Calculated properties

La4Mn3RuSi4 (space group P-4m2); r2SCAN+rVV10; cell volume per atom: 21.4 Å3/atom
CrMgSrF7 (space group P21/c, #14); DFT-HSE06 (remark: without scattering by spins); HSE06 lattice thermal conductivity in the a direction at 300 K from the phonon BTE: 1.00 W/m·K; HSE06-BTE κ_l ∥ b at 300 K: 1.21 W/m·K; BTE-predicted c-direction phonon thermal conductivity κ_ph at 300 K in HSE06: 1.39 W/m·K; average lattice thermal conductivity without isotope scattering at 300 K from the Boltzmann transport equation using HSE06: 1.21 W/m·K; maximum directional lattice thermal conductivity κ_lat at T = 300 K (BTE with HSE06 force constants): 1.41 W/m·K
Cu2Ga2Te3S (space group C2); AMSET without the carriers' screening of phonons (r2SCAN's bands fitted to HSE06's, with spin-orbit coupling); Seebeck coefficient calculated with AMSET at 600 K and a hole concentration of 10¹⁹ cm⁻³: 376 μV/K; intrinsic hole–polar-phonon scattering rate at 600 K: 43.5 per ps; Fröhlich scattering fraction for holes in the impurity-free crystal at 600 K: 92 %; AMSET p-type PF_best/PF_worst at 600 K and the optimal doping for the best axis: 1.2
Ag3MgY4 (space group Pmmm, #47); DFT-r2SCAN; magnetization M: 0.00 μ_B/atom
La2BiN (space group P4/nmm), (001) surface; r2SCAN+rVV10; work function φ: 3.61 eV
HfZr5N4 (space group C2/m); Ziman's formula (on r2SCAN's electron-phonon coupling, with PBEsol's spin-orbit correction); phonon-limited TCR at 300 K (r2SCAN, including any SOC correction): 0.408 % per K
high-temperature clinoenstatite (magnesium metasilicate), temperature: 300; DFT-HSE06; maximum directional lattice thermal conductivity κ_lat at T = 300 K (BTE with HSE06 force constants): 10.88 W/m·K; average lattice thermal conductivity without isotope scattering at 300 K from the Boltzmann transport equation using HSE06: 7.55 W/m·K; relative weight of the four-phonon channel in the scattering of phonons that carry heat, from HSE06-based Boltzmann transport at 300 K: 8.8 %; MFP below which phonons contribute 50% of κ_lat at 300 K (HSE06, BTE): 31.8 nm; HSE06 lattice thermal conductivity in the a direction at 300 K from the phonon BTE: 6.08 W/m·K; HSE06-BTE κ_l ∥ b at 300 K: 5.54 W/m·K [experimental value: MgSiO3 (enstatite, Pbca): thermal conductivity 4.34 W/(m K) (293 K)]
Y2SiSe (space group I41/amd), temperature: 300, grain: 20, mass of: Si, mass: 79.0; Boltzmann equation in r2SCAN, with Si's mass set to 79 (remark: without scattering by electrons; metallic, and in good metals electrons carry most of the heat; the lattice part leaves out scattering by electrons, so may be too high); directionally averaged κ_L at 300 K from the r2SCAN phonon BTE with one element's mass altered: 23.65 W/m·K; maximum directional κ_L at 300 K from the r2SCAN phonon Boltzmann transport equation with one element's mass modified: 26.95 W/m·K; lattice thermal conductivity along the least conductive direction at 300 K (BTE, r2SCAN, one element's atomic mass modified): 17.04 W/m·K; ratio of maximum to minimum directional lattice thermal conductivity at 300 K from the Boltzmann transport equation with r2SCAN and an altered atomic mass for one element: 1.58; isotopically pure average lattice thermal conductivity at 300 K (r2SCAN, BTE, one element's mass changed): 25.25 W/m·K; lattice thermal conductivity along the a axis at 300 K from the Boltzmann transport equation in r2SCAN with the atomic mass of one element changed: 26.95 W/m·K
AlS (aluminum monosulfide) (space group R-3m, #166); HSE06+D3; cell volume per atom: 20.9 Å3/atom
BeMgS2 (space group I-42d, #122), temperature: 300, grain: 20, mass of: S, mass: 127.6; Boltzmann equation in the hybrid HSE06, with S's mass set to 127.6; HSE06 mean phonon thermal conductivity κ_ph from the Boltzmann transport equation for 20 nm grains at 300 K with the mass of one atomic species altered: 4.75 W/m·K
huntite-type yttrium gallium borate; DFT-HSE06; computed smallest valence-to-conduction band separation at the same k-point: 7.02 eV; computed band gap in the presence of spin-orbit coupling: 6.73 eV; density: 4.62 g cm⁻³; energy above the convex hull of competing phases: 4 meV atom⁻¹
Al3Ag2La (space group P6/mmm, #191); DFT-r2SCAN; density: 6.06 g cm⁻³; energy above the convex hull of competing phases: -13 meV atom⁻¹; D(E_F): 0.29 per eV per atom
CdBaO2 (space group Pnma, #62); DFT-r2SCAN; E_f: -2.06 eV atom⁻¹
V3CaO8 (space group P21/m, #11); r2SCAN+U; magnetization M: 0.00 μ_B/atom
Si3C (space group P-4m2, #115); DFT-r2SCAN; density: 2.72 g cm⁻³; energy above the convex hull of competing phases: 412 meV atom⁻¹; E_coh per atom: 5.14 eV atom⁻¹; D(E_F): 0.07 per eV per atom
BeMgSi2As4 (space group I-4, #82); DFT-HSE06; computed smallest valence-to-conduction band separation at the same k-point: 1.78 eV; density: 3.82 g cm⁻³; energy above the convex hull of competing phases: 49 meV atom⁻¹
Sc5O5N (space group C2/m, #12); DFT-r2SCAN; cell volume per atom: 11.6 Å3/atom
Sn2Zn2AsP3 (space group C2, #5); DD-r2SCANH with spin-orbit coupling; E_g^dir − E_g (DD-r2SCANH): 0.00 eV
Pt4PdSb2 (space group I4/mcm, #140), start: r²SCAN; G0W0 from r2SCAN; G0W0 quasiparticle lifetime of electrons 2 eV above the Fermi level: 8.9 fs; electron λ_inel (2 eV, G₀W₀): 5.6 nm; G0W0 hole lifetime at 2 eV: 2.5 fs; G0W0 hole inelastic mean free path at 2 eV: 0.4 nm; electron λ_inel (5 eV, G₀W₀): 1.38 nm
PaYO4 (space group I41/amd, #141); DFT-r2SCAN; density: 8.26 g cm⁻³; E_coh per atom: 7.66 eV atom⁻¹
FeB-type titanium monosilicide; DFT-r2SCAN; ρ(300 K) for 8 nm × 8 nm wire (r2SCAN, SOC-corrected where applicable): 55.3 μΩ·cm; Drude relaxation time at 300 K (r2SCAN, with any spin-orbit correction): 38.9 fs; Ziman resistivity ρ_e-ph at T = 77 K (r²SCAN plus SOC correction, if any): 1.56 μΩ·cm; r²SCAN intraband plasma frequency with spin-orbit coupling correction, if any: 2.46 eV; phonon-limited TCR at 300 K (r2SCAN, including any SOC correction): 0.421 % per K; ρ_max/ρ_min over directions (r2SCAN, SOC-corrected where applicable): 1.05
GaZnAgS3 (space group Cc, #9), temperature: 300, bands: hse06, carriers: holes, doping: 19; perturbation theory (r2SCAN); clamped-ion permittivity ε_∞ used for AMSET transport calculations: 6.1
Ti3RhC2 (space group P63/mmc); DFT-r2SCAN; magnetization M: 0.00 μ_B/atom
Pd4ZrCeSi4 (space group P4/mmm, #123); DFT-r2SCAN; highest magnetic moment on any atom: 0.82 μB; spontaneous magnetization: 0.00 T; spin polarization ratio at the Fermi energy (absolute value): 0.00 %; energy change from FM to the most stable non-FM ordering: -22 meV per magnetic atom
Ti3Sn (space group Pm-3m); r2SCAN+rVV10; shear modulus G: 50 GPa; modulus of elasticity in tension: 130 GPa
SiSe (silicon monoselenide) (space group Cmc21, #36); AMSET (on HSE06's bands); photodiode electron mobility μ_n: 75.5 cm²/(V s); photodiode hole mobility μ_h: 27.5 cm²/(V s)
Ni7Ge4 (space group Imm2); DFT-r2SCAN; compression modulus: 179 GPa
beta-NaVO3 (space group Pnma), temperature: 300; DFT-HSE06; BTE-predicted c-direction phonon thermal conductivity κ_ph at 300 K in HSE06: 0.79 W/m·K
In2Ag5Cl12 (space group P-1, #2); DFT-HSE06; computed E_gap: 0.57 eV
CdAsP (space group I212121, #24); r2SCAN+rVV10; compression modulus: 51 GPa
GaAcO3 (space group Pm-3m, #221); DFT-r2SCAN; compression modulus: 191 GPa
Sr3Zn2P4 (space group C2/m); DFT-r2SCAN (remark: without scattering by electrons); aa component of the lattice thermal conductivity tensor at 300 K (BTE with r2SCAN force constants): 3.10 W/m·K; κ_lat,b (300 K, BTE, r2SCAN): 3.96 W/m·K; c-axis phonon thermal conductivity κ_ph at T = 300 K (Boltzmann transport equation, r²SCAN meta-GGA): 2.78 W/m·K; average LTC at 300 K excluding isotope scattering, from r2SCAN Boltzmann transport calculations: 3.34 W/m·K; LTC in the direction of easiest heat flow at 300 K from the phonon Boltzmann equation at the r2SCAN level: 3.96 W/m·K